Computed values

1. FrTl2NbS4 in I-42m: TASK effective mass of electrons 1.56 m_e